Computed values

We ran transition-state theory on r²SCAN+rVV10 on the reaction SiH4(g) → SiH3* + H* (dissociative adsorption) at two neighbouring rebonded atoms at a step's foot (bare Ge and bare Ge) on otherwise H-covered Si(001)-2×1 with rebonded SB steps (4.73 nm² cell) (remark: this method missed its lab check on barriers) and found that its log10 r (r in s⁻¹ per free site), from the gas phase at 1 Torr and 400 °C is 4.1, its log10 r (r in s⁻¹ per free site), from the gas phase at 1 Torr and 600 °C is 4.0, its log10 r (r in s⁻¹ per free site), from the gas phase at 1 Torr and 800 °C is 3.9, its log10 r (r in s⁻¹ per free site), from the gas phase at 1 Torr and 1000 °C is 3.9, its log10(k/s⁻¹) from the adsorbed state at 400 °C is 11.3 and its log10(k/s⁻¹) from the adsorbed state at 600 °C is 11.4.
When the etch step (*O)3Si(OCH3) + HCl(g) → (*O)2SiCl(OCH3) + *OH (HCl breaking the Si-O back bond) on (101)-oriented α-cristobalite SiO₂ with 4.9 single surface silanol groups per square nanometer (simulation box with 1.63 nm² in-plane area) is calculated with transition-state theory on r²SCAN+rVV10 (remark: this method missed its lab check on barriers), the log₁₀ of the barrier-crossing rate (s⁻¹ per free site) from the gas phase at 25 °C and 1 Torr is -19.0, the log₁₀ of the barrier-crossing rate (s⁻¹ per free site) from the gas phase at 250 °C and 1 Torr is -9.8, the log₁₀ of the barrier-crossing rate (s⁻¹ per free site) from the gas phase at 600 °C and 1 Torr is -4.9, the log10(k/s⁻¹) for barrier crossing from the adsorbed state at 25 °C is -16.8, the log10(k/s⁻¹) for barrier crossing from the adsorbed state at 250 °C is -4.2 and the log10(k/s⁻¹) for barrier crossing from the adsorbed state at 600 °C is 2.5.
We ran transition-state theory on RPBE//r²SCAN+rVV10 on the etch step (*Si)2(*SiCl)SiCl + HF(g) → (*Si)2SiClF + *SiHCl (HF breaking the Si-Si dimer bond) on chlorine-passivated Si(100)-2×1 surface with one chlorine atom on each dimer atom (simulation box with 1.18 nm² in-plane area) (remark: r2SCAN+rVV10 missed its lab check on barriers) and found that its log₁₀ of the barrier-crossing rate (s⁻¹ per free site) from the gas phase at 25 °C and 1 Torr is -30.9, its log₁₀ of the barrier-crossing rate (s⁻¹ per free site) from the gas phase at 250 °C and 1 Torr is -16.2 and its log₁₀ of the barrier-crossing rate (s⁻¹ per free site) from the gas phase at 600 °C and 1 Torr is -8.4.
We ran transition-state theory on ωB97M-V//r²SCAN+rVV10 on the reaction SiH2Cl2(g) + H* → SiHCl2* + H2(g) (exchange with a surface group; the two bonds swap partners) at a surface Ge atom on H/Ge(111) (slab model with a 1.25 nm² lateral cell) (remark: not checked against measurements) and found that its log10 r (r in s⁻¹ per free site), from the gas phase at 1 Torr and 300 °C is -18.5, its log10 r (r in s⁻¹ per free site), from the gas phase at 1 Torr and 400 °C is -15.4, its log10 r (r in s⁻¹ per free site), from the gas phase at 1 Torr and 500 °C is -13.1, its log10(k/s⁻¹) from the adsorbed state at 300 °C is -9.7, its log10(k/s⁻¹) from the adsorbed state at 400 °C is -6.4 and its log10(k/s⁻¹) from the adsorbed state at 500 °C is -4.0.